Computed values

We ran WC on strontium trisulfide (SrS3) in P-42_1m and found that its hole mass (harmonic mean over directions) is 1.105 m_e.

When Ga2 Mg1 Te4 in R-3m is calculated with r2SCAN+D3(BJ), the hole mass (harmonic mean over directions) is 0.930 m_e.

When Bi1 Hg1 O1 Se1 in C2 is calculated with PBEsol, the hole mass (harmonic mean over directions) is 0.923 m_e, the shear modulus (Hill average) is 19.27 GPa, the Young's modulus (Hill average) is 48.81 GPa, the Poisson's ratio (Hill average) is 0.267 and the longitudinal speed of sound in a polycrystal is 2.512 km/s.

When Cs4AuAgAs2 in C2/m is calculated with PBEsol+D3(BJ), the hole mass (harmonic mean over directions) is 0.797 m_e.

We ran MS-B86bl on HfSnS4 in Pnc2 (remark: doubtful: the gap is so narrow that the bands may be inverted) and found that its hole mass (harmonic mean over directions) is 0.366 m_e.

We ran r²SCAN on K1 Rh1 S2 in R-3m and found that its hole mass (harmonic mean over directions) is 1.240 m_e.

When Ba1 Cl1 K1 Se1 in P4/mmm is calculated with PBEsol (remark: doubtful), the hole mass (harmonic mean over directions) is 0.483 m_e.

When Al8As5Sb3 in R3m is calculated with PBEsol+D3(BJ), the hole mass (harmonic mean over directions) is 0.266 m_e.

When Cd1 Hg1 Mg1 Te3 in P3m1 is calculated with PBEsol (remark: doubtful: the gap is so narrow that the bands may be inverted), the hole mass (harmonic mean over directions) is 0.087 m_e.

When Ge1 Ir1 Mg1 Sc1 in F-43m is calculated with PBEsol, the hole mass (harmonic mean over directions) is 0.420 m_e, the shear modulus (Hill average) is 31.48 GPa, the Young's modulus (Hill average) is 87.62 GPa, the elastic constant C11 is 139.9 GPa and the elastic constant C12 is 132.4 GPa.

We ran LDA on Al1 Cl5 H2 in P1 (remark: doubtful) and found that its hole mass (harmonic mean over directions) is 1.859 m_e.

When P1 S2 Se2 Tl1 in P1 is calculated with r²SCAN (remark: doubtful), the hole mass (harmonic mean over directions) is 0.697 m_e.

When PbTi2O5 in C2 is calculated with r²SCAN (remark: doubtful), the hole mass (harmonic mean over directions) is 2.143 m_e.

When Cd1 Cs2 S1 Se1 in Ima2 is calculated with r²SCAN, the hole mass (harmonic mean over directions) is 1.810 m_e, the highest zone-centre vibration of the computed cell is 247.3 cm⁻¹ and the energy of mixing from Cs2CdS2 and Cs2CdSe2 in the Ibam structure is 3.220 meV/atom.

When As1 K1 Te2 in R3m is calculated with PBEsol+D3(BJ), the hole mass (harmonic mean over directions) is 0.723 m_e.

We ran r²SCAN on Cd1 S1 Se2 Zn2 in Cc and found that its hole mass (harmonic mean over directions) is 0.303 m_e, its highest zone-centre vibration of the computed cell is 304.9 cm⁻¹ and its energy of mixing from CdZn2Se3 and CdZn2S3 in the Cc structure is 1.077 meV/atom.

We ran TM on S1 Se3 Sr4 in P4/mmm and found that its hole mass (harmonic mean over directions) is 0.476 m_e.

We ran AM05 on InGaV2O8 in C2/m and found that its hole mass (harmonic mean over directions) is 1.899 m_e.

When Be1 Cd3 Se1 Te3 in Cm is calculated with LDA, the hole mass (harmonic mean over directions) is 0.203 m_e.

We ran TASK on HgPb3S3Se in R3m and found that its hole mass (harmonic mean over directions) is 0.516 m_e.

When Br6 Ga1 Rb2 Y1 in R-3 is calculated with vdW-DF3-opt1 (remark: doubtful), the hole mass (harmonic mean over directions) is 0.838 m_e.

We ran LDA on Ba1 Ca1 Nb1 O6 Sc1 in F-43m (remark: doubtful) and found that its hole mass (harmonic mean over directions) is 1.308 m_e.

When LiNbPtHg in F-43m is calculated with rSCAN, the hole mass (harmonic mean over directions) is 0.296 m_e.

When Bi1 F8 Hg1 Sb1 in Cm is calculated with r²SCAN, the hole mass (harmonic mean over directions) is 2.139 m_e and the highest zone-centre vibration of the computed cell is 548.5 cm⁻¹.